First-principles data

We ran PBEsol+U on ZrTi3O8 [P2/m] (-3% biaxial strain parallel to (010), zero out-of-plane strain) and found that its computed electronic band gap is 2.43 eV.
We ran SCAN on WTeCrMoSe12 [P4] and found that its computed electronic band gap is 0.00 eV.
We ran HSE06@PBE on Rb3NbS4 [I-42m] (lattice fixed to that of Rb3NbSe4) and found that its computed electronic band gap is 3.64 eV.
When a sheet of W2MoS3Se3 is calculated with GLLB-SC, the computed electronic band gap is 2.19 eV.